{"compound": "SiIOC(CH3)(CHC(CH3)(O)) adsorbed on Sc/Si-terminated ScSi(010) (axes c < a < b)", "method": "rev-vdW-DF2", "remark": "some starts fell apart, so it may be short-lived", "net Bader charge on the adsorbate [e]": -1.92, "work function change on adsorption (one adsorbate per 1.16 nm²) [eV]": 0.65, "highest harmonic wavenumber of the adsorbate [cm-1]": 3052}
{"compound": "amorphous Ga-Zn oxide (Ga:Zn = 1:5)", "system": "Ga atom (neighbours O at 1.82, 1.84 and 1.85 Å; H at 1.64 Å; nearest metal Zn at 2.89 Å; 1.64 Å from the defect) at an O vacancy holding one H (charge +1; as H on metal; the missing O was bonded to 1 Ga and 3 Zn; nearest metals Ga at 1.7 Å, Zn at 2.0 Å, Zn at 2.3 Å, Zn at 2.4 Å and Zn at 3.4 Å)", "method": "r²SCAN", "remark": "such values missed their lab check; a learned potential made the glass", "quadrupole coupling C_Q of ⁷¹Ga [MHz]": 8.9, "field-gradient asymmetry η": 0.61}
{"compound": "Au at the [1-10] Σ19 (116) symmetric tilt grain boundary in bcc Mo", "system": "most stable interstitial site, one solute atom per 0.61 nm²", "method": "r²SCAN", "remark": "this method missed its lab check", "segregation energy from a substitutional site in bulk Mo (negative if bound) [eV]": -1.20}
{"compound": "a-HfO2 on a-InGaZn4O7", "system": "Hf atom (bonded to 7 O at 2.00 to 2.31 Å; 2.4 Å from the defect's centre; 1.4 Å into the amorphous HfO2 from the interface) at an O vacancy with added 2 H (charge +4; 0.5 Å into the amorphous InGaZn4O7 from the interface) in a stack", "method": "HSE06 ΔSCF", "remark": "atoms' shifts narrowly missed their lab check; one small model of the interface; includes a wider rearrangement of the stack; an unsure alignment; atoms move off their sites; the passivant doesn't stay bonded at the defect; the defect has rebonded away from its first site; the frozen core made Hf's shifts 21% too large in test molecules", "core-level Hf 4f binding-energy shift (relative to the same atom without the defect) [eV]": 0.66}
{"compound": "reaction Zr(MeCp)* → Zr(cyclo[C(CH2)CHCHCHCH])* + H* on Al-terminated D023-ZrAl3(110)", "method": "harmonic transition-state theory on optB88-vdW//rev-vdW-DF2", "remark": "the same calculation in rev-vdW-DF2 missed its lab check on barriers; the barrier may be too low, as DFT didn't follow the whole path", "log10 of the forward rate constant in s⁻¹ (200 °C)": 3.0, "log10 of the forward rate constant in s⁻¹ (300 °C)": 4.6, "log10 of the forward rate constant in s⁻¹ (400 °C)": 5.8, "log10 of the backward rate constant in s⁻¹ (300 °C, per site at unit coverages)": 7.0}
{"compound": "Mo on W's site in free-standing monolayer WSe2 (2H) under 2% biaxial compression", "method": "HSE06", "remark": "not checked against measurements", "formation energy when neutral (from bcc Mo and bcc W) [eV]": -0.39}
{"compound": "InAs (F-43m) with Ca on 6.25% of the In sites (1.1×10²¹ cm⁻³)", "system": "periodic array of neutral dopants, at the undoped r2SCAN+rVV10 lattice, no spin-orbit coupling", "method": "r²SCAN", "remark": "not checked against measurements", "shift on doping of the lowest level into which the conduction band edge splits [eV]": -1.770, "spectral weight of the lowest level into which the conduction band edge splits [%]": 9, "shift on doping of the second-lowest level into which the conduction band edge splits [eV]": 0.267, "spectral weight of the second-lowest level into which the conduction band edge splits [%]": 85}
{"compound": "clean Rh(111)", "system": "surface Rh atom (bonded to H and 9 Rh, and to C and Pt of the adsorbate; 0.1 Å above the adsorbate-free surface's top heavy atom) beside intact adsorbed Pt(MeCp)Me3, coverage 1.01 per nm²", "method": "PBEsol ΔSCF on r2SCAN+rVV10 geometries", "remark": "its lab check passed, but had no case like this; partly dissociated, with a bond stretched by over 18%", "core-level Rh 3d5/2 binding energy (from the Fermi level, calibrated to one measured line) [eV]": 307.12, "core-level Rh 3d5/2 binding-energy shift (relative to the substrate's own line) [eV]": -0.09}
{"compound": "hexagonal La2O3", "space_group": "P-3m1", "system": "Sb on La's site, charge -1, spin 1/2, about Cs symmetry, nucleus: La with 7 O at 2.34 to 2.77 Å, 4.03 Å from the atom with the most spin, mean of 2 alike", "method": "DD-PBE0 on HSE06 geometries", "remark": "this charge is never the stable one; the isotropic part lacks core polarization", "isotropic ¹³⁹La hyperfine coupling a [MHz]": 21.8, "axial ¹³⁹La hyperfine coupling b (A∥ = a + 2b) [MHz]": 3.02}
{"compound": "Ru(0001)-(1×1)-H with H in all fcc hollows", "system": "Si atom (in a molecule with no bond to the surface; bonded to 2 N and 2 C) of intact adsorbed SiMe2(NMe2)2, coverage 0.99 per nm²", "method": "r2SCAN ΔSCF on r2SCAN+rVV10 geometries", "remark": "not checked against measurements; at best metastable, as a reacted form is lower", "initial-state part of the Si 2p3/2 shift (relative to Si bonded to 2 N and 2 C in gaseous SiMe2(NMe2)2, after adding the adsorbate-free surface's work function) [eV]": 1.15}
{"compound": "(0001)-oriented β-Si3N4 with 6.0 NH2 and 6.0 NH surface species per nm²", "system": "band of the scissor of NH2 bonded to Si (mixed with the scissor of NH2 bonded to Hf; 3 modes per cell) at the reacting site before the step N-H* + N-Hf(NH2)3* → (N)2Hf(NH2)2* + NH3 (earlier: HfCl4 binds at N-H and loses Cl as HCl, then NH3 replaces the grafted group's Cl with NH2, releasing HCl (three times)), 1.5 nm² cell", "method": "PBEsol", "remark": "not checked against measurements; rough, from few k-points", "infrared intensity (per cell, summed over both in-plane directions) [km/mol]": 59}
{"compound": "Si(100)-(2×1), with one Cl on each dimer atom", "system": "etch step Cl2(g) → Cl (on the site's neighbour Si and the site's own Sn) + Cl (on the site's own Sn), with the surface's Si-Sn (the named bond) parted (the first reaction of Cl2 near the Sn-Si back bond of (*Si)2SnCl2; once the site has reacted with 1 Cl2; Sn in place of the reacting Si atom), 1.18 nm² cell", "method": "rev-vdW-DF2//r2SCAN+rVV10", "remark": "r2SCAN+rVV10 missed its lab check on barriers; a higher saddle may lie on the way; another bond may react more easily; includes the strain of a crowded layer", "activation barrier (from the adsorbed state) [eV]": 0.84, "transition-state energy (relative to the separated reactants) [eV]": 0.58, "reverse barrier [eV]": 2.56, "overall barrier (largest rise from any state to a later one) [eV]": 0.84}
{"compound": "WC", "space_group": "P-6m2", "system": "In migration by the interstitial mechanism", "method": "RPBE on r2SCAN geometries", "remark": "not checked against measurements", "migration barrier (within the (001) plane) [eV]": 1.52, "solution energy at the highest saddle (against bulk In) [eV]": 15.88, "energy of the true interstitial above the lowest form, where it takes a host atom's site [eV]": 1.31, "migration barrier as a true interstitial, never resting on a host atom's site [eV]": 2.94}
{"compound": "antipolar Pbca Hf0.5Zr0.5O2 co-doped with 6.25% La on the cation sublattice and 3.12% Cl on the anion sublattice", "system": "stress-free, one quasi-random Hf15Zr15La2O62Cl2 cell", "method": "PBEsol", "remark": "not checked against measurements", "energy relative to the polar Pca21 phase [meV per formula unit]": -15.7}
{"compound": "cyclo[C(CH3)CH2CH2CHCH]* → MeCpH* + H* on Ir(100)", "system": "MeCpH: 1-methylcyclopentadiene", "method": "r2SCAN+rVV10//rev-vdW-DF2", "remark": "the same calculation in rev-vdW-DF2 missed its lab check", "activation barrier from the adsorbed reactant [eV]": 0.06}
{"compound": "tetragonal rutile SnO2", "system": "tin-site osmium, net spin 2 μB at charge +2 and 3 μB at charge +1, in a metastable form at charge +2", "method": "HISS", "mass-weighted displacement ΔQ between the charge states (+2/+1) [amu^½ Å]": 1.74, "largest displacement of an atom between the charge states (+2/+1) [Å]": 0.10}
{"compound": "MgO", "space_group": "Fm-3m", "system": "interstitial Zn, neutral, 1e20 defects/cm³", "method": "HSE06 (partly with r2SCAN force constants) + T-matrix and Boltzmann transport", "remark": "the same calculation in r2SCAN missed its lab check", "mean phonon-defect scattering rate from the force-constant change alone (2 THz) [ns⁻¹]": 5.3, "mean phonon-defect scattering rate from the force-constant change alone (3 THz) [ns⁻¹]": 33, "mean phonon-defect scattering rate from the force-constant change alone (4 THz) [ns⁻¹]": 330, "mean phonon-defect scattering rate from the force-constant change alone (6 THz) [ns⁻¹]": 280, "mean phonon-defect scattering rate from the force-constant change alone (8 THz) [ns⁻¹]": 290, "mean phonon-defect scattering rate from the force-constant change alone (12 THz) [ns⁻¹]": 320}
{"compound": "(0001)-oriented wurtzite-phase ZnO, surface-hydroxylated to 5.6 bridging OH groups/nm²", "system": "Cl atom (in AlCl2; bonded to Al, and to Zn of the surface) of reacted AlCl3 (split into AlCl2 (on O and Zn) and Cl (on Zn)), coverage 0.92 per nm²", "method": "r2SCAN+rVV10", "remark": "the slab has an unscreened polarization field; other products may be lower", "bond length Cl-Al [Å]": 2.22, "bond length Cl-Zn (to the surface) [Å]": 2.42, "height above the adsorbate-free surface's top heavy atom [Å]": 1.0}
{"compound": "Ni(111) with an adatom", "system": "reaction NiCl2(CO)* → NiCl2(CO)(g) at the added Ni atom (originally bonded to 3 Ni), 1.30 nm² cell", "method": "RPBE//r2SCAN+rVV10", "remark": "not checked against measurements; a state may be metastable; another spin state is close in energy", "desorption energy of the etch product [eV]": 2.13}
{"compound": "α-cristobalite SiO2(101) with 4.9 single silanols per nm²", "system": "C atom (in C2H5OSb; bonded to 2 H, O and C) of the adsorbed product of the step O-Sb(OEt)2* + H → O-Sb(OEt)* + EtOH (earlier: Sb(OEt)3 binds at O-H and loses OEt as EtOH), coverage 0.61 per nm²", "method": "r2SCAN ΔSCF on r2SCAN+rVV10 geometries", "remark": "not checked against measurements; the product may have lower forms", "initial-state part of the C 1s shift (relative to C bonded to 2 H, O and C in gaseous Sb(OEt)3) [eV]": 0.22}
{"compound": "CH3CNCH2(ads) on the mixed Ni–Si termination of NiSi(010) (unit cell edges b < a < c)", "method": "rev-vdW-DF2", "remark": "this method missed its lab check", "formation energy (against CH4(g), NH3(g) and H2(g)) [eV]": 2.32}
{"compound": "Cu monomer on Al(111) with a quarter of the first-layer atoms replaced by Sn", "method": "r2SCAN+rVV10", "remark": "the added element's arrangement is assumed", "distance to the nearest Al atom (at the easiest hop's saddle) [Å]": 2.33, "height above the clean surface's outermost atom (at the easiest hop's saddle) [Å]": 1.08, "magnitude of its Hirshfeld spin moment (at the easiest hop's saddle) [μB]": 0.00}
{"compound": "rutile GeO2", "space_group": "P4_2/mnm, No. 136", "system": "germanium-site gold, charge -1, spin 1, about D2h symmetry, nucleus: Au with 6 O at 2.07 to 2.08 Å, part of the defect and with the most spin", "method": "HSE06", "net spin on the atom (in its Voronoi cell) [electrons]": 1.046, "net s spin on the atom (in its PAW sphere) [electrons]": -0.018, "net p spin on the atom (in its PAW sphere) [electrons]": -0.019, "net d spin on the atom (in its PAW sphere) [electrons]": 1.065}
{"compound": "zinc-blende Al0.75Sc0.25N co-doped with 4.17% Si on the cation sublattice and 4.17% C on the anion sublattice", "system": "stress-free, one quasi-random Al34Sc12Si2C2N46 cell", "method": "PBEsol", "remark": "not checked against measurements", "lattice constant a [Å]": 4.494}
{"compound": "solid Zn(C8H14NO)2 (C8H14NO has SMILES CC([O-])=CC(C)=NC(C)C)", "system": "molecular crystal, space group Iba2, 4 formula units per primitive cell", "method": "rev-vdW-DF2", "density [g/cm³]": 1.364, "shortest lattice constant [Å]": 10.617, "middle lattice constant [Å]": 15.532, "longest lattice constant [Å]": 20.416, "lowest optical phonon wavenumber at Γ [cm-1]": 29}
{"compound": "GaAl7N8", "space_group": "Cm, No. 8", "system": "gallium-site palladium, an ordered alloy", "method": "r²SCAN", "Bader charge of the Pd atom (defect charge +2) [e]": 0.98, "Bader charge of the Pd atom (defect charge +1) [e]": 0.86, "Bader charge of the Pd atom (defect charge 0) [e]": 0.74, "Bader charge of the Pd atom (defect charge -1) [e]": 0.54, "Bader charge of the Pd atom (defect charge -2) [e]": 0.16, "Bader charge of the Pd atom (defect charge -3) [e]": -0.29}
{"compound": "bare β-Ga2O3(010)", "system": "ordered monolayer of the phosphonic acid C6H7O3P (R-PO(OH)2 → RPO3H* + H*, R = phenyl, H* on a surface anion), 1.46 molecules per nm², 1 per cell", "method": "BEEF-vdW on rev-vdW-DF2 geometries", "remark": "this kind of calculation missed its lab check; such changes were mostly too negative; protons moved, so the layer isn't quite the equation's product", "change in work function on coating (the step in the vacuum level, with no band bending) [eV]": 0.75}
{"compound": "amorphous Ga-Zn-O with Ga:Zn = 1:2", "system": "Zn atom (bonded to 3 O and 1 H; to 4 O without the defect; 1.97 Å from the defect) at an O vacancy holding one H (charge +1; as H on metal; the missing O was bonded to 1 Ga and 3 Zn; nearest metals Ga at 1.9 Å, Zn at 2.0 Å, Zn at 2.5 Å, Zn at 2.6 Å and Zn at 3.5 Å)", "method": "HSE06 on r2SCAN geometries", "remark": "such values missed their lab check; a learned potential made the glass", "quadrupole coupling C_Q of ⁶⁷Zn [MHz]": 33.8}
{"compound": "β-phase Ga2O3 (C2/m) at a doping level of 3.2×10²¹ cm⁻³ (Se substituting for 5.56% of the O atoms)", "system": "periodic array of neutral dopants, site beside 3 Ga (1 of them tetrahedral), at the undoped r2SCAN lattice, no spin-orbit coupling", "method": "HSE06 on r2SCAN geometries", "remark": "not checked against measurements", "shift of the conduction band edge on doping (aligned at the host's cores) [eV]": 0.255, "spectral weight kept by the conduction band edge [%]": 92, "share of the conduction band edge on Se [%]": 3.1}
{"compound": "solid Ti(C6H10NO2)2(OtBu)2 (C6H10NO2 has SMILES CC([O-])=CC(=O)N(C)C)", "system": "molecular crystal, space group C2/c, 2 formula units per primitive cell", "method": "PBE0-D4//rev-vdW-DF2", "remark": "the same calculation in rev-vdW-DF2 missed its lab check on differences between like compounds", "sublimation enthalpy at 298 K [kJ/mol]": 126.2}
{"compound": "GaAs", "space_group": "F-43m, No. 216", "system": "Sb_As substitutional defect at a 30° Shockley partial with Ga core, Burgers vector 1/6⟨112⟩, line along ⟨110⟩, glide plane (111), core structure: glide set, with its core atoms paired along the line, one defect per 16.0 Å of line", "method": "r²SCAN", "remark": "this method missed its lab check in Si", "binding energy to the dislocation (positive if they attract, charge 0) [eV]": 0.25}
{"compound": "amorphous In-Ga-O with In:Ga = 1:5", "system": "O atom (bonded to 3 Ga at 1.84 to 1.86 Å), defect-free, quenched sample 8", "method": "HSE06 on r2SCAN geometries", "remark": "such values missed their lab check; a learned potential made the glass", "quadrupole coupling C_Q of ¹⁷O [MHz]": 6.06}